KRbCd2Ir2Cl12 [C2, No. 5]; PET-OMAD-S (machine-learned potential); polycrystalline shear modulus in the Voigt-Reuss-Hill approximation: 7.01 GPa; Hill Young's modulus E_H: 18.60 GPa; highest zone-center phonon frequency of the computed cell: 328.4 cm^-1; formation energy referenced to the P312 phases of RbCdIrCl6 and KCdIrCl6: 0.957 meV atom⁻¹; isotropic Poisson ratio (VRH): 0.326; aggregate compressional wave velocity V_P: 2.686 km s⁻¹
HfTiPt9In [I4/mmm, No. 139]; PET-OMAD-S (machine-learned potential); polycrystalline shear modulus in the Voigt-Reuss-Hill approximation: 93.94 GPa; Hill Young's modulus E_H: 246.9 GPa; highest zone-center phonon frequency of the computed cell: 232.5 cm^-1; formation energy referenced to the P4/mmm phases of Ti2Pt9In and Hf2Pt9In: 5.883 meV atom⁻¹; isotropic Poisson ratio (VRH): 0.314; aggregate compressional wave velocity V_P: 4.301 km s⁻¹
Ra4TeSH4 [Cmmm, No. 65]; vdW-DF2; polycrystalline shear modulus in the Voigt-Reuss-Hill approximation: 11.57 GPa; Hill Young's modulus E_H: 30.68 GPa; highest zone-center phonon frequency of the computed cell: 872.9 cm^-1; formation energy referenced to the I4/mmm phases of Ra2TeH2 and Ra2SH2: 22.16 meV atom⁻¹; isotropic Poisson ratio (VRH): 0.326; aggregate compressional wave velocity V_P: 2.731 km s⁻¹
Hf3Ti2C5 [Immm, No. 71]; MACE-MPA-0 (machine-learned potential); polycrystalline shear modulus in the Voigt-Reuss-Hill approximation: 188.3 GPa; Hill Young's modulus E_H: 452.5 GPa; isotropic Poisson ratio (VRH): 0.201; aggregate compressional wave velocity V_P: 7.175 km s⁻¹; transverse sound velocity v_t of the polycrystalline aggregate: 4.387 km s⁻¹; Debye temperature from elastic constants: 634.7 K
Sc4Au3Ge [R-3m, No. 166]; PET-MAD-S 1.6 (machine-learned potential); polycrystalline shear modulus in the Voigt-Reuss-Hill approximation: 26.33 GPa; Hill Young's modulus E_H: 72.13 GPa; C11: 147.7 GPa; C12: 77.70 GPa; C13: 65.14 GPa; C33: 125.0 GPa
Ir2Cu2S3O3 [Cm, No. 8]; SevenNet-l3i5 (machine-learned potential); polycrystalline shear modulus in the Voigt-Reuss-Hill approximation: 17.33 GPa; Hill Young's modulus E_H: 48.19 GPa; highest zone-center phonon frequency of the computed cell: 569.3 cm^-1; isotropic Poisson ratio (VRH): 0.390; aggregate compressional wave velocity V_P: 3.674 km s⁻¹; transverse sound velocity v_t of the polycrystalline aggregate: 1.560 km s⁻¹
Ca6SeTe5 [C2/m, No. 12]; PET-OMat-S (machine-learned potential); polycrystalline shear modulus in the Voigt-Reuss-Hill approximation: 24.53 GPa; Hill Young's modulus E_H: 60.64 GPa; isotropic Poisson ratio (VRH): 0.236; aggregate compressional wave velocity V_P: 4.122 km s⁻¹; transverse sound velocity v_t of the polycrystalline aggregate: 2.423 km s⁻¹; Debye temperature from elastic constants: 252.6 K
CuBiO3 [P2_1/c, No. 14]; MACE-MPA-0 (machine-learned potential); polycrystalline shear modulus in the Voigt-Reuss-Hill approximation: 25.78 GPa; Hill Young's modulus E_H: 63.99 GPa; isotropic Poisson ratio (VRH): 0.241; aggregate compressional wave velocity V_P: 3.227 km s⁻¹; transverse sound velocity v_t of the polycrystalline aggregate: 1.885 km s⁻¹; Debye temperature from elastic constants: 254.2 K
Ru5Ir2Ni3 [P3m1, No. 156]; MACE-MPA-0 (machine-learned potential); polycrystalline shear modulus in the Voigt-Reuss-Hill approximation: 152.6 GPa; Hill Young's modulus E_H: 389.0 GPa; C11: 564.5 GPa; C12: 205.4 GPa; C13: 162.9 GPa; C33: 433.4 GPa
PtAgBi2 [P-3m1, No. 164]; PET-OMAD-S (machine-learned potential); polycrystalline shear modulus in the Voigt-Reuss-Hill approximation: 23.90 GPa; Hill Young's modulus E_H: 65.15 GPa; C11: 108.4 GPa; C12: 68.40 GPa; C13: 58.61 GPa; C33: 124.2 GPa
Fe2Pd12ZnHg [I4/mmm, No. 139]; PET-OMat-S (machine-learned potential); polycrystalline shear modulus in the Voigt-Reuss-Hill approximation: 46.00 GPa; Hill Young's modulus E_H: 124.8 GPa; highest zone-center phonon frequency of the computed cell: 226.3 cm^-1; formation energy referenced to the P4/mmm phases of FePd6Zn and FePd6Hg: 6.186 meV atom⁻¹; isotropic Poisson ratio (VRH): 0.357; aggregate compressional wave velocity V_P: 4.285 km s⁻¹
BaAgPdZn2 [F222]; SevenNet-0 (machine-learned potential) (remark: doubtful); polycrystalline shear modulus in the Voigt-Reuss-Hill approximation: 6.13 GPa; Hill Young's modulus E_H: 17.60 GPa; isotropic Poisson ratio (VRH): 0.435; aggregate compressional wave velocity V_P: 2.779 km s⁻¹; transverse sound velocity v_t of the polycrystalline aggregate: 0.942 km s⁻¹; Debye temperature from elastic constants: 111.8 K
Fe3PdPt3Ni2 [Cm, No. 8]; SevenNet-0 (machine-learned potential); polycrystalline shear modulus in the Voigt-Reuss-Hill approximation: 42.29 GPa; Hill Young's modulus E_H: 118.3 GPa; highest zone-center phonon frequency of the computed cell: 211.0 cm^-1; formation energy referenced to the C2/m phases of Fe3Pt4Ni2 and Fe3Pd4Ni2: -8.781 meV atom⁻¹; isotropic Poisson ratio (VRH): 0.399; aggregate compressional wave velocity V_P: 4.302 km s⁻¹
AlGa4NP4 [P1, No. 1]; GFN1-xTB (tight binding); polycrystalline shear modulus in the Voigt-Reuss-Hill approximation: 40.31 GPa; Hill Young's modulus E_H: 101.8 GPa; highest zone-center phonon frequency of the computed cell: 434.3 cm^-1; formation energy referenced to the I-4 phases of Al5NP4 and Ga5NP4: -36.55 meV atom⁻¹; isotropic Poisson ratio (VRH): 0.263; hardness (Vickers, empirical estimate): 6.086 GPa
MgGeO3 [P2_1/m, No. 11]; MACE-MPA-0+D3(BJ) (machine-learned potential); polycrystalline shear modulus in the Voigt-Reuss-Hill approximation: 33.31 GPa; Hill Young's modulus E_H: 84.98 GPa; isotropic Poisson ratio (VRH): 0.275
Ge5Te6 [C2/m, No. 12]; PET-OMAD-S (machine-learned potential); polycrystalline shear modulus in the Voigt-Reuss-Hill approximation: 21.23 GPa; Hill Young's modulus E_H: 54.51 GPa; isotropic Poisson ratio (VRH): 0.284; aggregate compressional wave velocity V_P: 3.294 km s⁻¹; transverse sound velocity v_t of the polycrystalline aggregate: 1.810 km s⁻¹; Debye temperature from elastic constants: 202.0 K
Sc4S [R-3m]; PET-MAD-S 1.6 (machine-learned potential); polycrystalline shear modulus in the Voigt-Reuss-Hill approximation: 30.60 GPa; Hill Young's modulus E_H: 79.03 GPa; C11: 122.9 GPa; C12: 30.72 GPa; C13: 33.99 GPa; C33: 125.5 GPa
Ag2CuZn3 [Cmmm, No. 65]; PET-OMat-S (machine-learned potential); polycrystalline shear modulus in the Voigt-Reuss-Hill approximation: 24.26 GPa; Hill Young's modulus E_H: 66.88 GPa; isotropic Poisson ratio (VRH): 0.379; aggregate compressional wave velocity V_P: 3.776 km s⁻¹; transverse sound velocity v_t of the polycrystalline aggregate: 1.669 km s⁻¹; Debye temperature from elastic constants: 226.9 K
WMoSSe3 [Pm, No. 6]; PET-MAD-S 1.6+D3(BJ) (machine-learned potential); polycrystalline shear modulus in the Voigt-Reuss-Hill approximation: 34.51 GPa; Hill Young's modulus E_H: 83.51 GPa; isotropic Poisson ratio (VRH): 0.210
Sb2Te2Se [Cm, No. 8]; PET-OMat-S+D3(BJ) (machine-learned potential); polycrystalline shear modulus in the Voigt-Reuss-Hill approximation: 18.84 GPa; Hill Young's modulus E_H: 48.24 GPa; highest zone-center phonon frequency of the computed cell: 179.9 cm^-1; formation energy referenced to the R-3m phases of Sb2Te3 and Sb2Se3: 4.543 meV atom⁻¹; isotropic Poisson ratio (VRH): 0.280
Bi4SiGeO10 [Cm, No. 8]; MACE-MPA-0 (machine-learned potential); polycrystalline shear modulus in the Voigt-Reuss-Hill approximation: 41.62 GPa; Hill Young's modulus E_H: 101.1 GPa; highest zone-center phonon frequency of the computed cell: 889.6 cm^-1; formation energy referenced to the Cmc21 phases of Bi2SiO5 and Bi2GeO5: 2.348 meV atom⁻¹; isotropic Poisson ratio (VRH): 0.215; aggregate compressional wave velocity V_P: 3.880 km s⁻¹
Si8Ge5CSn2 [Pm, No. 6]; PET-OMat-S (machine-learned potential); polycrystalline shear modulus in the Voigt-Reuss-Hill approximation: 36.20 GPa; Hill Young's modulus E_H: 92.67 GPa; highest zone-center phonon frequency of the computed cell: 552.8 cm^-1; formation energy referenced to the R3m phases of Si4C3Sn and Si4Ge3Sn: 108.7 meV atom⁻¹; isotropic Poisson ratio (VRH): 0.280; hardness (Vickers, empirical estimate): 5.466 GPa
Ta4GaB [P4/mcc, No. 124]; PET-MAD-S 1.6 (machine-learned potential); polycrystalline shear modulus in the Voigt-Reuss-Hill approximation: 91.04 GPa; Hill Young's modulus E_H: 226.9 GPa; C11: 251.7 GPa; C12: 101.0 GPa; C13: 94.88 GPa; C33: 256.1 GPa
SrNiSiN [P4/nmm, No. 129]; SevenNet-0 (machine-learned potential) (remark: doubtful: it relaxed to a cell whose proportions differ from the given one's by over 8%); polycrystalline shear modulus in the Voigt-Reuss-Hill approximation: 33.00 GPa; Hill Young's modulus E_H: 88.93 GPa; C11: 130.9 GPa; C12: 71.64 GPa; C13: 83.62 GPa; C33: 138.1 GPa
YAgS2 [P3m1, No. 156]; PBEsol; polycrystalline shear modulus in the Voigt-Reuss-Hill approximation: 19.25 GPa; Hill Young's modulus E_H: 53.08 GPa; C11: 116.8 GPa; C12: 52.94 GPa; C13: 52.10 GPa; C33: 106.9 GPa
ZrGa2Al3 [C2/c, No. 15]; PET-MAD-S 1.6 (machine-learned potential); polycrystalline shear modulus in the Voigt-Reuss-Hill approximation: 26.51 GPa; Hill Young's modulus E_H: 72.51 GPa; isotropic Poisson ratio (VRH): 0.367; aggregate compressional wave velocity V_P: 4.992 km s⁻¹; transverse sound velocity v_t of the polycrystalline aggregate: 2.285 km s⁻¹; Debye temperature from elastic constants: 298.3 K
TaNb2W2Si10 [Fmmm, No. 69]; PET-OMat-S (machine-learned potential); polycrystalline shear modulus in the Voigt-Reuss-Hill approximation: 131.1 GPa; Hill Young's modulus E_H: 317.8 GPa; isotropic Poisson ratio (VRH): 0.212; aggregate compressional wave velocity V_P: 6.770 km s⁻¹; transverse sound velocity v_t of the polycrystalline aggregate: 4.091 km s⁻¹; Debye temperature from elastic constants: 554.1 K
W8Cr [I4/mmm, No. 139]; PET-OMat-S (machine-learned potential); polycrystalline shear modulus in the Voigt-Reuss-Hill approximation: 134.3 GPa; Hill Young's modulus E_H: 348.2 GPa; C11: 472.2 GPa; C12: 191.9 GPa; C13: 191.1 GPa; C33: 473.7 GPa
FeRuRh8Ni2 [Cm]; MACE-MPA-0 (machine-learned potential); polycrystalline shear modulus in the Voigt-Reuss-Hill approximation: 109.0 GPa; Hill Young's modulus E_H: 285.3 GPa; highest zone-center phonon frequency of the computed cell: 230.5 cm^-1; formation energy referenced to the Amm2 phases of RuRh4Ni and FeRh4Ni: 2.267 meV atom⁻¹; isotropic Poisson ratio (VRH): 0.308; aggregate compressional wave velocity V_P: 5.918 km s⁻¹
La8GeSe4S3 [R-3m, No. 166]; PET-OMat-S (machine-learned potential); polycrystalline shear modulus in the Voigt-Reuss-Hill approximation: 32.63 GPa; Hill Young's modulus E_H: 84.31 GPa; C11: 109.3 GPa; C12: 38.14 GPa; C13: 55.37 GPa; C33: 91.74 GPa
HfZr3N [Pm-3m]; MACE-MPA-0 (machine-learned potential); polycrystalline shear modulus in the Voigt-Reuss-Hill approximation: 60.32 GPa; Hill Young's modulus E_H: 157.3 GPa; C11: 191.8 GPa; C12: 104.4 GPa; C44: 74.84 GPa; isotropic Poisson ratio (VRH): 0.304
Ag2CrGaF8 [Cmmm]; PBEsol; polycrystalline shear modulus in the Voigt-Reuss-Hill approximation: 11.05 GPa; Hill Young's modulus E_H: 31.09 GPa; maximum spin magnetic moment on a single atom: 2.475 Bohr magnetons; isotropic Poisson ratio (VRH): 0.408; aggregate compressional wave velocity V_P: 3.839 km s⁻¹; transverse sound velocity v_t of the polycrystalline aggregate: 1.517 km s⁻¹